Calculated properties

When a Mn atom (in C7H9Mn; bonded to 5 C, and to 2 O of the surface) of the adsorbed product of the step O-H* + Mn(EtCp)2 → O-Mn(EtCp)* + EtCpH on α-cristobalite SiO2(101) surface with 4.9 single silanol groups per nm² (coverage 0.61 per nm²) is calculated with r2SCAN ΔSCF on r2SCAN+rVV10 geometries (remark: not checked against measurements; the free molecule's spin state is unsure; the product may have lower forms; about the mean of a spin-split line; less sure for a transition metal in a compound), the initial-state part of the Mn 2p3/2 shift (relative to Mn bonded to 8 C in gaseous Mn(MeCp)(CO)3) is -0.94 eV.